Calculated properties

caesium silver antimony chloride double perovskite(100) surface (Fm-3m, #225), a half layer of Cs₂Cl₂ termination above AgSbCl₄ by r2SCAN+rVV10 → depth of empty surface states below the conduction band minimum 0.20 eV, mean tensile surface stress (τ_11 + τ_22)/2 0.4 N/m
ZnFeIrO₆(0001) surface (P-31c, #163), a half layer of Zn termination above 3 O by DFT-r2SCAN → depth of empty surface states below the conduction band minimum 0.12 eV, mean tensile surface stress (τ_11 + τ_22)/2 -2.2 N/m
c-trizirconium tetranitride(110) surface (I-43d, #220), a half layer of Zr termination above ZrN by DFT-r2SCAN → depth of empty surface states below the conduction band minimum 0.13 eV, mean tensile surface stress (τ_11 + τ_22)/2 -2.1 N/m
BaLa₂PtO₅(110) surface (P4/mbm, #127), La termination above a half layer of Ba₂O₂ and 2 O by DFT-r2SCAN (remark: The ionisation energy lies outside the usual range, so it may be wrong) → depth of empty surface states below the conduction band minimum 1.87 eV, mean tensile surface stress (τ_11 + τ_22)/2 0.3 N/m